Calculated properties

The carbon–zirconium complex (C_{O}–Zr_{Hf}) in baddeleyite-type HfO2 (charge +3, spin 1/2, on the O site with 3 Hf at a mean 2.08 Å, about C1 symmetry, nucleus: O with 1 C at 1.38 Å, 1 Hf at 2.19 Å and 1 Zr at 2.22 Å, 1.38 Å from the atom with the most spin) was studied in HSE06 hybrid DFT, where its ¹⁷O isotropic hyperfine coupling constant equals -11.8 MHz, its anisotropic ¹⁷O hyperfine coupling constant b (A∥ = a + 2b) equals -18.6 MHz, its C_Q(¹⁷O) equals -7.36 MHz, its EFG asymmetry (V_xx − V_yy)/V_zz equals 0.60, its local spin population from Voronoi analysis equals 0.106 electrons and its N_s↑ − N_s↓ in the atom's PAW sphere equals 0.002 electrons.
Within HSE06 hybrid DFT, vanadium (V, which isn't a vacancy) on Zr's site in monoclinic ZrO2 in P21/c (charge -1, spin 1, about C1 symmetry, nucleus: O with 2 Zr at 2.03 to 2.11 Å and 1 V at 2.05 Å, 2.05 Å from the atom with the most spin) is found to have a ¹⁷O isotropic hyperfine coupling constant of 3.57 MHz, an anisotropic ¹⁷O hyperfine coupling constant b (A∥ = a + 2b) of 1.29 MHz, a C_Q(¹⁷O) of -1.97 MHz, an EFG asymmetry (V_xx − V_yy)/V_zz of 0.28, a local spin population from Voronoi analysis of 0.024 electrons and a N_s↑ − N_s↓ in the atom's PAW sphere of -0.001 electrons.
The zinc–vacancy complex (Zn_{Al}–V_{O}) in sapphire (Al2O3) (charge +2, spin 1/2, about C1 symmetry, nucleus: O with 3 Al at 1.84 to 2.03 Å and 1 Zn at 2.01 Å, 2.55 Å from the atom with the most spin) was studied in r2SCAN on HSE06 geometries (remark: in a test radical the isotropic part was over 25% off the all-electron value), where its ¹⁷O isotropic hyperfine coupling constant equals -31.5 MHz and its anisotropic ¹⁷O hyperfine coupling constant b (A∥ = a + 2b) equals -25.6 MHz.
Within PBEsol on HSE06 geometries, the carbon–iron complex (C_{O}–Fe_{Ga}) in beta-Ga2O3 in C2/m (charge +1, spin 2, on the Ga site with 6 O at a mean 2.00 Å and the O site with 3 Ga at a mean 1.87 Å, about Cs symmetry, nucleus: O with 3 Ga at 1.83 to 2.08 Å and 1 Fe at 2.10 Å, 2.1 Å from the atom with the most spin, mean of 2 alike) (remark: may be spin-contaminated) is found to have a ¹⁷O isotropic hyperfine coupling constant of -10.3 MHz, an anisotropic ¹⁷O hyperfine coupling constant b (A∥ = a + 2b) of -2.16 MHz, a C_Q(¹⁷O) of -2.57 MHz and a local spin population from Voronoi analysis of 0.053 electrons.
An osmium atom occupying a titanium lattice site in rutile (TiO2) (charge 0, spin 1, about D2h symmetry, nucleus: O with 3 Ti at 1.94 to 1.98 Å, 4.59 Å from the atom with the most spin, mean of 8 alike) was studied in PBEsol on HSE06 geometries, where its ¹⁷O isotropic hyperfine coupling constant equals -0.09 MHz, its anisotropic ¹⁷O hyperfine coupling constant b (A∥ = a + 2b) equals -0.38 MHz, its C_Q(¹⁷O) equals 1.03 MHz and its local spin population from Voronoi analysis equals 0.004 electrons.
Within DD-PBE0 on HSE06 geometries, the aluminum–aluminum complex (Al_{Ge}–Al_{Ge}) in α-quartz GeO2 (charge -1, spin 1/2, about C1 symmetry, nucleus: O with 2 Al at 1.83 to 1.84 Å, with the most spin) is found to have a ¹⁷O isotropic hyperfine coupling constant of -53.3 MHz, an anisotropic ¹⁷O hyperfine coupling constant b (A∥ = a + 2b) of -135 MHz, a C_Q(¹⁷O) of -16.0 MHz and a local spin population from Voronoi analysis of 0.930 electrons.
The germanium–nitrogen complex (Ge_{Y}–N_{O}) in cubic Y2O3 (charge -1, spin 1/2, on the Y site with 6 O at a mean 2.28 Å, about C1 symmetry, nucleus: O with 1 Ge at 1.91 Å and 3 Y at 2.32 to 2.40 Å, 1.91 Å from the atom with the most spin) was studied in DD-PBE0 on HSE06 geometries (remark: this charge is never the stable one), where its ¹⁷O isotropic hyperfine coupling constant equals -59.9 MHz, its anisotropic ¹⁷O hyperfine coupling constant b (A∥ = a + 2b) equals -12.6 MHz, its C_Q(¹⁷O) equals -4.12 MHz and its local spin population from Voronoi analysis equals 0.078 electrons.
Within DD-PBE0 on HSE06 geometries, Cu on Hf's site in HfSiO4 in I41/amd (charge -2, spin 1/2, about C2v symmetry, nucleus: O with 1 Si at 1.63 Å and 2 Hf at 2.11 to 2.30 Å, 4.49 Å from the atom with the most spin, mean of 2 alike) is found to have a ¹⁷O isotropic hyperfine coupling constant of -2.06 MHz, an anisotropic ¹⁷O hyperfine coupling constant b (A∥ = a + 2b) of -0.67 MHz, a C_Q(¹⁷O) of -3.03 MHz and a local spin population from Voronoi analysis of 0.003 electrons.
Within DD-PBE0 on HSE06 geometries, the strontium–vacancy complex (Sr_{Hf}–V_{O}) in ordered Hf0.5Zr0.5O2 in Pc (polar orthorhombic phase, Hf and Zr in alternate (001) planes, charge -1, spin 1/2, on the O site with 2 Hf and 1 Zr at a mean 2.11 Å, about C1 symmetry, nucleus: O with 2 Hf at 2.12 to 2.24 Å and 2 Zr at 2.15 to 2.21 Å, 2.21 Å from the atom with the most spin) is found to have a ¹⁷O isotropic hyperfine coupling constant of -11.9 MHz, an anisotropic ¹⁷O hyperfine coupling constant b (A∥ = a + 2b) of -1.53 MHz, a C_Q(¹⁷O) of -1.22 MHz and a local spin population from Voronoi analysis of 0.012 electrons.
Within r2SCAN on HSE06 geometries, Ga on Mg's site next to N on O's site in MgO in Fm-3m (charge +1, spin 1/2, about C2v symmetry, nucleus: O with 6 Mg at 2.10 to 2.14 Å, 2.92 Å from the atom with the most spin, mean of 2 alike) (remark: in a test radical the isotropic part was over 25% off the all-electron value) is found to have a ¹⁷O isotropic hyperfine coupling constant of -13.8 MHz and an anisotropic ¹⁷O hyperfine coupling constant b (A∥ = a + 2b) of -9.60 MHz.
The lithium–sodium complex (Li_{Zn}–Na_{Zn}) in wurtzite ZnO in P6_3mc (charge -1, spin 1/2, about C1 symmetry, nucleus: O with 4 Zn at 1.95 to 1.99 Å, 3.0 Å from the atom with the most spin) was studied in DD-PBE0 on HSE06 geometries, where its ¹⁷O isotropic hyperfine coupling constant equals -1.78 MHz, its anisotropic ¹⁷O hyperfine coupling constant b (A∥ = a + 2b) equals -4.80 MHz, its C_Q(¹⁷O) equals -0.44 MHz and its local spin population from Voronoi analysis equals 0.025 electrons.